## Ca-substituted polar orthorhombic Hf$_{0.75}$Zr$_{0.25}$O$_{2}$ with Ca on 6.25% of cation sites and 3.12% of the O sites vacant to compensate it, 0 GPa, one Hf$_{23}$Zr$_{7}$Ca$_{2}$O$_{62}$ quasirandom supercell, spatially uniform +P to −P switching, tetragonal pathway
r²SCAN results
remark: not checked against measurements; the tetragonal structure is distorted
switching barrier E$_{b}$: 51.2 meV per formula unit
energy difference between the reversed and initial states at fixed dopant positions: 38.7 meV per formula unit
spontaneous polarization P$_{s}$ (half the switched charge along c): 43.3 μC cm⁻²